Computed values

- BaOsGeO6 (P312): r2SCAN cell length a 5.178 Å, cell parameter along the c axis 5.615 Å, crystallographic density Dx 6.319 g/cm³, avg. NN distance rNN 1.998 Å